Calculated properties

r2SCAN run on Ca2RhZn3Ge4 [No. 115] finished: average Bader volume of Ca = 14.2 Å³, average Bader volume of Rh = 21.5 Å³, average Bader volume of Zn = 16.4 Å³, average Bader volume of Ge = 22.0 Å³